DFT results

Mo2Ni5Ir2 [P-1]; r²SCAN; V<sub>zz</sub> at the Ir nucleus: -5.81 ×10²¹ V/m²; Ir quadrupolar asymmetry parameter η<sub>Q</sub>: 0.73
Na3Ca2AuO6 [C2/m]; r²SCAN; V<sub>zz</sub> at the Au nucleus: -2.83 ×10²¹ V/m²; Au quadrupolar asymmetry parameter η<sub>Q</sub>: 0.23
Au<sub>2</sub>Cu<sub>6</sub>Ge [P2/m]; r²SCAN; V<sub>zz</sub> at the Au nucleus: -7.97 ×10²¹ V/m²; Au quadrupolar asymmetry parameter η<sub>Q</sub>: 0.42; Au quadrupolar coupling constant C<sub>Q</sub> (absolute value): 105 MHz; highest NQR transition frequency for Au: 54.2 MHz
MoPd2Au [P4/mmm]; r²SCAN; V<sub>zz</sub> at the Mo nucleus: 0.58 ×10²¹ V/m²; Mo quadrupolar coupling constant C<sub>Q</sub> (absolute value): 0.306 MHz; highest NQR transition frequency for Mo: 0.092 MHz; V<sub>zz</sub> at the Pd nucleus: -0.37 ×10²¹ V/m²
Ca3Pt4Al4 [I-43m]; r²SCAN; V<sub>zz</sub> at the Pt nucleus: -14.6 ×10²¹ V/m²; Pt quadrupolar asymmetry parameter η<sub>Q</sub>: 0.00
AuH<sub>3</sub>SBr<sub>3</sub> [Pc]; r²SCAN+rVV10; V<sub>zz</sub> at the Au nucleus: -16.5 ×10²¹ V/m²; Au quadrupolar asymmetry parameter η<sub>Q</sub>: 0.02; Au quadrupolar coupling constant C<sub>Q</sub> (absolute value): 219 MHz; highest NQR transition frequency for Au: 109 MHz
HgH<sub>2</sub>F<sub>4</sub> [Fddd]; r²SCAN; V<sub>zz</sub> at the Hg nucleus: 4.27 ×10²¹ V/m²; Hg quadrupolar asymmetry parameter η<sub>Q</sub>: 0.06; Hg quadrupolar coupling constant C<sub>Q</sub> (absolute value): 39.9 MHz; highest NQR transition frequency for Hg: 20.0 MHz
AuPd<sub>2</sub>Ni<sub>3</sub>Se<sub>8</sub> [R3m]; r²SCAN; V<sub>zz</sub> at the Au nucleus: -8.63 ×10²¹ V/m²; Au quadrupolar asymmetry parameter η<sub>Q</sub>: 0.00; Au quadrupolar coupling constant C<sub>Q</sub> (absolute value): 114 MHz; highest NQR transition frequency for Au: 57.1 MHz
AuAgTeS<sub>3</sub> [P2<sub>1</sub>/m]; r²SCAN; V<sub>zz</sub> at the Au nucleus: 26.5 ×10²¹ V/m²; Au quadrupolar asymmetry parameter η<sub>Q</sub>: 0.15; Au quadrupolar coupling constant C<sub>Q</sub> (absolute value): 351 MHz; highest NQR transition frequency for Au: 176 MHz
OsTmB<sub>4</sub> [Pbam]; r²SCAN; V<sub>zz</sub> at the Os nucleus: 6.57 ×10²¹ V/m²; Os quadrupolar asymmetry parameter η<sub>Q</sub>: 0.60; Os quadrupolar coupling constant C<sub>Q</sub> (absolute value): 137 MHz; highest NQR transition frequency for Os: 72.3 MHz
Pt<sub>2</sub>TiHfCa [I-4m2]; r²SCAN; V<sub>zz</sub> at the Pt nucleus: -20.7 ×10²¹ V/m²; Pt quadrupolar asymmetry parameter η<sub>Q</sub>: 0.37
ZrTiAuN [Cmcm]; r²SCAN; V<sub>zz</sub> at the Au nucleus: 29.2 ×10²¹ V/m²; Au quadrupolar asymmetry parameter η<sub>Q</sub>: 0.26; Au quadrupolar coupling constant C<sub>Q</sub> (absolute value): 386 MHz; highest NQR transition frequency for Au: 195 MHz